Q: What does DD-PBE0 on HSE06 geometries give for a calcium–lithium defect pair (Ca_Hf–Liᵢ) in monoclinic HfO₂ in P2₁/c (charge 0, spin 1/2, about C1 symmetry, nucleus: Hf with 7 O at 2.05 to 2.20 Å, 3.52 Å from the atom with the most spin) (remark: this charge is never the stable one)?
A: The net spin on the atom (in its Voronoi cell) is -0.004 electrons.

Q: What does r2SCAN on HSE06 geometries give for the complex formed by fluorine on the carbon site and vanadium on the silicon site in 4H-SiC (4H polytype, charge +1, spin 3/2, on the hexagonal site of C and the quasi-cubic site of Si, about C1 symmetry, nucleus: V with 3 C at 2.00 to 2.04 Å and 1 F at 2.05 Å, part of the defect and with the most spin) (remark: this charge is never the stable one; a state with opposed spins is lower; the ground state is unsure)?
A: The net spin on the atom (in its Voronoi cell) is 1.955 electrons.